Crystal & Symmetry & Method & Result \\
\hline
TlV3O8 & P21/m, monoclinic & DFT (r2SCAN) & second-order elastic constant C46 3.5 GPa \\
Sr2CoWO6 & P-1, triclinic & r2SCAN+U & me* (DOS) 2.1 m_e; conduction band effective density of states Nc at 300 K 7.4e+19 cm^-3; energy offset of the next same-spin conduction band 0.46 eV; effective mass of holes 5.6 m_e; density of states effective mass of holes 8.3 m_e; effective DOS Nv (T = 300 K) 5.9e+20 cm^-3 \\
LaSc2Zn9 & R-3m, rhombohedral & DFT (r2SCAN) & Drude plasma frequency 3.96 eV; Fermi-surface rms average of vF 4.05 ×10⁵ m/s; ρ0 × λ 13.6 ×10⁻¹⁶ Ω m²; smallest intraband plasma frequency 3.87 eV; highest plasma frequency ωp in any direction 4.00 eV; ρλ product along the best axis 13.1 ×10⁻¹⁶ Ω m² \\
Mg8Ir2Ga & C2/m & DFT (r2SCAN) & calculated bandgap 0.00 eV \\